DFT results

| compound | space group | system | functional | remark | result |
|---|---|---|---|---|---|
| C substituting for Si at the coincidence interface of C54 TiSi2(001) with Si-terminated 3C-SiC(111) | - | one solute atom per 0.59 nm², matched at 3:7 surface cells, rotated by 10.7°, SiC strained by 1.6% and 1%, with a the shortest axis and c the longest | RPBE | not checked against measurements; an idealized interface, with no sites tried inside the SiC; the solute relaxes over 1 Å off that site | segregation energy from a substitutional site in bulk TiSi2 (negative if bound) (most stable site) -2.34 eV |
| Ir | Fm-3m | Ag on Ir's site at the intrinsic stacking fault on (111) | PBEsol on r2SCAN geometries | not checked against measurements | segregation energy (on the site nearest the fault plane, negative if bound) -0.239 eV |
| uncoated Cu2O(111) substrate | - | ordered monolayer of the sulfonic acid C12H26O3S (R-SO3H → RSO3* + H*, R = dodecyl, H* on a surface anion), 3.23 × 10¹⁴ molecules/cm², 1 per cell | rev-vdW-DF2 | this kind of calculation missed its lab check; such tilts were far too large; a non-stoichiometric surface may be more stable; includes a rearrangement of the surface | tilt of the tails from the surface normal 52 degrees |
| bare Rh(111) | - | surface Rh atom (bonded to 9 Rh, and to O of the adsorbate; 0.1 Å above the adsorbate-free surface's top heavy atom) beside intact adsorbed SOCl2, coverage 1.01 per nm² | r2SCAN on r2SCAN+rVV10 geometries | at best metastable, as a reacted form is lower | Bader charge of Rh (ground state) 0.13 e; Bader charge of Rh (with the core hole, counting its charge) 0.00 e |
| α-cristobalite SiO2(101) surface with 4.9 single silanol groups per nm² | - | C atom (in C2H5S; bonded to 2 H, C and S) of the adsorbed product of the step OH* + EtSH → SEt* + H2O, surface coverage 0.61 nm⁻² | PBEsol ΔSCF on r2SCAN+rVV10 geometries | its lab check passed, but had no case like this; the product may have lower forms | core-level C 1s binding energy (from the vacuum level of the adsorbate-free surface, calibrated to one measured line) 291.23 eV |
| WF6 on a free-standing graphene monolayer | - | 0.77 intact molecules per nm² | r2SCAN+rVV10 | not checked against measurements | adsorption energy (negative if bound) -0.34 eV |
| C dangling bond back-bonded to three Si atoms near the interface of SiO2 on the polar faces of 4H-SiC (model 2) | - | 0.8 Å into the 4H-SiC from interface 2, the C face, (000-1), of 4H-SiC against SiO2, total charge 0, reaction: C• + H2 → C-H + H | DFT-r2SCAN | one path at one site in one model; the same calculation in HSE06 missed its lab check | energy of the initial state relative to the neutral dangling bond alone and H2 in the gas 0.08 eV; energy of the transition state relative to the neutral dangling bond alone and H2 in the gas 0.89 eV; energy of the final state relative to the neutral dangling bond alone and H2 in the gas 0.28 eV; reaction energy from separated reactants to separated products 0.35 eV |
| C2H5* dissociation to C2H4* + H* at the (111) surface of molybdenum | - | - | rev-vdW-DF2 | - | C-H distance in the transition state (breaking bond) 1.57 Å; magnitude of the transition state's imaginary frequency (rigid slab) 893 cm-1; net Bader charge on the adsorbate in the transition state -0.62 e; zero-point correction to the forward barrier -0.11 eV |